Computed values

AsP [P2/m, monoclinic] by r2SCAN+rVV10 → absorption of a small sphere in water (400 to 700 nm) 6.6 μm²/μm³, absorption of a small sphere in water (700 to 1350 nm) 1.6 μm²/μm³
Cs2MnTaS4 [Fddd] by r2SCAN+rVV10 → volume 30.7 Å³/atom
CaCl$_{6}$KU [P-31c, trigonal] by r2SCAN+U shifted to the HSE06 gap → refractive index at long wavelengths 1.65, electronic permittivity 2.72, refractive index at 589 nm 1.68, birefringence at long wavelengths 0.027, birefringence at 589 nm 0.032, Abbe number 24
monoclinic Cu$_{2}$S$_{3}$Si by r2SCAN → electron mass (at 6° from the normal to the ab plane) 0.23 m_e, electron mass (at 6° from a) 0.40 m_e, electron mass (along b) 0.43 m_e